Calculated properties

crystal & symmetry & system & functional & result \\
\hline
Ba$_{2}$Lu$_{2}$O$_{5}$ & No. 46 & hole transport & HSE06+SOC & peak thermoelectric power factor per relaxation time at 600 K for a thermopower magnitude of 100 μV/K or more 17 ×10¹⁰ W/(m K² s) \\
ScFeB$_{2}$ & No. 62 & - & r2SCAN+SOC & orbital magnetic moment of iron with spins along c 0.037 Bohr magnetons; orbital moment of Sc for a-axis magnetisation -0.004 Bohr magnetons \\
Tl3AgI5 & P-62c & - & r2SCAN+rVV10 shifted to the HSE06 gap & refractive index at 589 nm 2.57 \\
SnNb2O6 & C2/c & Ni on Nb's site, in the growth that favours it most & r2SCAN with HSE06 band edges & defect formation energy E^f for a mid-gap Fermi level 1.99 eV \\
MnPd$_{8}$Au$_{2}$ & No. 12 & - & DFT-r2SCAN & magnitude of the Au quadrupole coupling constant 9.92 MHz; highest ν$_{NQR}$(Au) 5.35 MHz \\
NaTlIrF$_{6}$ & No. 163 & 193Ir Mössbauer spectroscopy & DFT-r2SCAN & ΔE$_{Q}$(Ir) 6.96 mm/s; V$_{zz}$(Ir) 45.2 ×10²¹ V/m²; asymmetry parameter of the electric field gradient at Ir 0.00 \\
Ba2Au3Zn6 & P-62m & - & DFT-r2SCAN & magnitude of the Au quadrupole coupling constant 277 MHz; highest ν$_{NQR}$(Au) 154 MHz \\
CuIn2AsS2 & I-4m2 & - & HSE06+SOC & intrinsic thermopower at 600 K -399 μV/K; intrinsic thermopower at 900 K -258 μV/K \\
LaPt6B2 & P6/mmm & - & DFT-r2SCAN & V$_{zz}$(Pt) 21.2 ×10²¹ V/m²; asymmetry parameter of the electric field gradient at Pt 0.15 \\
FeNi$_{2}$InC & No. 123 & - & r2SCAN+SOC & orbital moment of Fe for a-axis magnetisation 0.018 Bohr magnetons; Fe orbital moment for magnetization along the b axis 0.021 Bohr magnetons \\
RbCuUS3 & Cmcm & - & DFT-r2SCAN & copper 3d density of states at the Fermi energy per eV per copper atom 0.032; uranium 6d density of states at the Fermi energy per eV per uranium atom 0.090; uranium 5f density of states at the Fermi energy per eV per uranium atom 1.37; sulfur 3p density of states at the Fermi energy per eV per sulfur atom 0.055 \\
CuCd$_{2}$GaSe$_{4}$ & No. 121 & - & HSE06+SOC & intrinsic a-axis conductivity normalised by the relaxation time τ at 900 K 0.0022 ×10¹⁸ per Ω m s; c-axis electrical conductivity per relaxation time σ/τ of the undoped material at 900 K 0.0021 ×10¹⁸ per Ω m s \\